First-principles data

Q: What does r2SCAN+rVV10 give for RbAg2VO4 (I-42m)?
A: The net moment is 0.00 μB per atom.

Task: estimate the r2SCAN+rVV10 result for CsLi11TaSb3S16 (P21).
Answer: net moment 0.00 μB per atom